orthorhombic IrRuEuGe$_2$ (F222)
functional: AM05+U
DOS near E$_F$ (about ±0.4 eV): 0.496 states/eV per atom
spin polarization around the Fermi energy: 13.72 %
largest local spin magnetic moment μ$_{spin}$: 6.713 μB

cubic Sc$_2$C (Fd-3m)
functional: DFT-LDA
DOS near E$_F$ (about ±0.4 eV): 0.825 states/eV per atom

CrRu2 (I4/mmm)
functional: HSE06 hybrid DFT
DOS near E$_F$ (about ±0.4 eV): 0.948 states/eV per atom
highest zone-center phonon frequency of the computed cell: 263.3 cm⁻¹

orthorhombic PtSiGe (Pmn2$_1$)
functional: vdW-DF3-opt2
DOS near E$_F$ (about ±0.4 eV): 0.373 states/eV per atom
ΔE$_{mix}$ vs. Pnnm PtGe$_2$ and Pnnm PtSi$_2$: -3.292 meV/atom

orthorhombic Mn$_2$PrSiGe (Cmcm)
functional: PBEsol+SOC
remark: doubtful
DOS near E$_F$ (about ±0.4 eV): 1.668 states/eV per atom
largest local spin magnetic moment μ$_{spin}$: 1.710 μB

orthorhombic PtSi$_2$ (Cmce)
functional: r²SCAN+SOC
DOS near E$_F$ (about ±0.4 eV): 0.268 states/eV per atom

tetragonal AlFeGe (P4/nmm)
functional: vdW-DF3-opt1
DOS near E$_F$ (about ±0.4 eV): 0.652 states/eV per atom

Ba2SrCu3O6 (C2/m)
functional: DFT-LDA
DOS near E$_F$ (about ±0.4 eV): 0.328 states/eV per atom

tetragonal Ag$_6$Sc$_2$Mg$_3$Ca (I4mm)
functional: GAM
DOS near E$_F$ (about ±0.4 eV): 0.679 states/eV per atom
ΔE$_{mix}$ vs. P4/mmm Ca$_2$ScAg$_3$ and P4/mmm Mg$_2$ScAg$_3$: 9.503 meV/atom

MnCoSi2 (P4/mmm)
functional: DFT (PBEsol)
DOS near E$_F$ (about ±0.4 eV): 0.379 states/eV per atom

FeCoB (Ima2)
functional: r2SCAN meta-GGA
DOS near E$_F$ (about ±0.4 eV): 0.517 states/eV per atom
spin polarization around the Fermi energy: -52.72 %
highest zone-center phonon frequency of the computed cell: 559.8 cm⁻¹
largest local spin magnetic moment μ$_{spin}$: 2.561 μB
ΔE$_{mix}$ vs. I4/mcm Fe$_2$B and I4/mcm Co$_2$B: -22.18 meV/atom

orthorhombic InPdCa$_2$ (Cmmm)
functional: DFT-LDA
DOS near E$_F$ (about ±0.4 eV): 0.531 states/eV per atom

orthorhombic Au$_3$SF$_2$ (Immm)
functional: optB88-vdW
DOS near E$_F$ (about ±0.4 eV): 0.249 states/eV per atom

MgCd5Zn4Sn2 (I4/mmm)
functional: HISS
DOS near E$_F$ (about ±0.4 eV): 0.291 states/eV per atom

Zr4Ta4Si3Ge (I4mm)
functional: r²SCAN+rVV10
DOS near E$_F$ (about ±0.4 eV): 0.429 states/eV per atom

orthorhombic Sn$_4$AuPdMg$_2$Ba$_4$ (Imm2)
functional: DFT (PBEsol)
DOS near E$_F$ (about ±0.4 eV): 0.816 states/eV per atom
isotropic shear modulus μ (Hill approximation): 13.11 GPa
Hill-averaged Young's modulus: 34.85 GPa
Poisson's ratio ν$_H$ in the Hill approximation: 0.330
speed of sound (longitudinal, polycrystalline): 2.929 km/s
isotropic aggregate V$_S$: 1.476 km/s

orthorhombic Cu$_2$NiPt (Pmm2)
functional: DFT-LDA
DOS near E$_F$ (about ±0.4 eV): 1.159 states/eV per atom
spin polarization around the Fermi energy: -4.04 %
largest local spin magnetic moment μ$_{spin}$: 0.068 μB

monoclinic TaZr$_2$Se$_4$Te$_2$ (C2/m)
functional: DFT (PBEsol)
DOS near E$_F$ (about ±0.4 eV): 0.419 states/eV per atom
highest zone-center phonon frequency of the computed cell: 247.7 cm⁻¹

MoTi5C4Si2 (P3m1)
functional: DFT (PBEsol)
DOS near E$_F$ (about ±0.4 eV): 0.316 states/eV per atom
isotropic shear modulus μ (Hill approximation): 150.3 GPa
Hill-averaged Young's modulus: 364.1 GPa
elastic constant C$_{11}$: 385.4 GPa
elastic constant C$_{12}$: 102.1 GPa
elastic constant C$_{13}$: 134.7 GPa

TiPdGe (P-62m)
functional: HSE06 hybrid DFT
DOS near E$_F$ (about ±0.4 eV): 0.346 states/eV per atom

TaSn3S5Te2Se (Pm)
functional: DFT-LDA
DOS near E$_F$ (about ±0.4 eV): 0.242 states/eV per atom

orthorhombic Ni$_3$FeMn$_4$ (Fmm2)
functional: DFT (PBEsol)
remark: doubtful
DOS near E$_F$ (about ±0.4 eV): 1.360 states/eV per atom
spin polarization around the Fermi energy: 0.01 %
isotropic shear modulus μ (Hill approximation): 127.7 GPa
Hill-averaged Young's modulus: 303.9 GPa
highest zone-center phonon frequency of the computed cell: 333.1 cm⁻¹
largest local spin magnetic moment μ$_{spin}$: 0.792 μB

tetragonal Ga$_4$Ta$_4$Sc$_3$Hf (I4mm), ε_[100] = -1.5%, uniaxial
functional: mBEEF
DOS near E$_F$ (about ±0.4 eV): 0.723 states/eV per atom

Ge-IV
functional: TPSS
DOS near E$_F$ (about ±0.4 eV): 0.228 states/eV per atom